Simulation summary

formula	symmetry	case	functional	remark	result	observed
Y₂Sc	Cmcm	on the lattice of La2Sc	r2SCAN+SOC	-	electronic density of states near the Fermi level (within about 0.4 eV) 1.796 states/eV per atom	-
MoZn	P21/m	-	r2SCAN+rVV10	-	electronic density of states near the Fermi level (within about 0.2 eV) 0.409 states/eV per atom; ⟨vF⟩ 4.441 10⁵ m/s	-
SbGaF₆	R3̄	-	DFT (r2SCAN)	-	E_form -2.60 eV per atom	-
tin monosulfide (SnS)	Cmc2₁	at 2 GPa	vdW-DF	-	calculated band gap 0.91 eV	SnS (phase not stated) at ambient pressure: band gap 1.1 eV (indirect, bulk)
TlHSe	I4mm	-	vdW-DF2	doubtful	direction-averaged hole mass mh (harmonic mean) 0.514 m_e	-
CaAgSeCl	R3̄m	-1.5% biaxial strain in the (0001) plane	rVV10	-	softest optical mode frequency at q = 0 (negative if unstable) 50.78 1/cm	-
ordered Rb₀.₅Na₀.₅ZnAs	P3̄m1	-	hybrid DFT (HSE06)	-	ρ_calc 4.260 g/cm^3; average nearest-neighbor distance 2.771 Å; lattice parameter a 4.224 Å; lattice constant c 9.817 Å; average distance from the As site to its 3 nearest neighbors 2.441 Å	-
W₃Cr₅	P4/mmm	-	PET-OMat-S (machine-learned potential)	without LO-TO splitting	highest-frequency Γ mode without LO–TO splitting 321 1/cm	-
K₂Li₂TiSe₄	C222	-	DFT (r2SCAN)	doubtful	me* 1.70 m_e	-
Ag₂RbPS₄	I4̄2m	-	DFT (LDA)	-	me* 0.22 m_e	-
famatinite In₀.₂₅Ga₀.₇₅As	-	-	CHGNet 0.3.0 (machine-learned potential)	-	softest optical mode frequency at q = 0 (negative if unstable) -27.93 1/cm	-
cobalt phosphosulfide (CoPS)	Pmn2₁	-2% uniaxial strain along [100]	DFT (PBEsol)	without LO-TO splitting	highest-frequency Γ mode without LO–TO splitting 466 1/cm	-
TaPd₂Zn	Fmmm	-	DFT (LDA)	-	electronic density of states near the Fermi level (within about 0.4 eV) 0.779 states/eV per atom	-
ordered ZrSe₁.₇₅S₀.₂₅	Cm	-	r2SCAN+D3(BJ)	-	V/N 25.6 Å³/atom	-
Ba₂InAlO₅	Imma	-	DFT (r2SCAN)	doubtful	direction-averaged hole mass mh (harmonic mean) 0.710 m_e	-
AgAl₂S₃I	Cm	-	DFT (PBEsol)	-	V/N 23.7 Å³/atom	-